[DFT (r2SCAN)] Rb3MgCd2F9 in P-3m1: formation energy = -3.00 eV/atom
[r²SCAN+rVV10] cubic inverse perovskite Ba₃SnN: field gradient Vzz (Ba) = -24.9 ×10²¹ V/m², field gradient's asymmetry (Ba) = 0.00, quadrupole coupling size (Ba) = 142 MHz, highest NQR line (Ba) = 71.0 MHz, field gradient Vzz (Sn) = 0.00 ×10²¹ V/m², field gradient Vzz (N) = 0.00 ×10²¹ V/m²
[DFT (r2SCAN)] ScAgGa in Imm2, orthorhombic: mean Bader basin volume (Sc) = 12.0 Å³, mean Bader basin volume (Ag) = 23.1 Å³, mean Bader basin volume (Ga) = 20.3 Å³
[DFT (r2SCAN)] Mg7Al3 in C2/m: elastic constant (C46) = 0.0 GPa